First-principles data

LDA run on rhombohedral Au2Al2C3 [R3m] finished: density of states within about 0.2 eV of the Fermi energy = 0.411 states/eV per atom
HSE06 run on monoclinic CoPdNi2Si4 [Pm], +3% biaxial strain parallel to (001), zero out-of-plane strain finished: density of states within about 0.2 eV of the Fermi energy = 0.165 states/eV per atom
HSEsol run on A15 V3Au [Pm-3n] finished: density of states within about 0.2 eV of the Fermi energy = 0.623 states/eV per atom
SOGGA run on tetragonal PdPtSi2 [P4mm], +1% uniaxial strain parallel to [100] finished: density of states within about 0.2 eV of the Fermi energy = 0.186 states/eV per atom, mean magnitude of the group velocity on the Fermi surface = 7.357 10⁵ m/s, strain energy = 0.458 meV/atom, σ (uniaxial, tension positive) = 1.005 GPa
mBEEF run on Sr2Cu3O5 [Cmmm] finished: density of states within about 0.2 eV of the Fermi energy = 0.313 states/eV per atom
WC run on Cd4SnSTe4 [R-3m] finished: density of states within about 0.2 eV of the Fermi energy = 0.159 states/eV per atom
PBEsol run on ordered MoSe0.75Te1.25, sheet finished: density of states within about 0.2 eV of the Fermi energy = 0.243 states/eV per atom
rev-vdW-DF2 run on orthorhombic Cu2Se3 [Cmcm], +2.4% biaxial strain parallel to (010), zero out-of-plane strain finished: density of states within about 0.2 eV of the Fermi energy = 0.509 states/eV per atom, strain energy = 4.393 meV/atom, average of the two in-plane principal stresses (tension taken as positive) = 1.879 GPa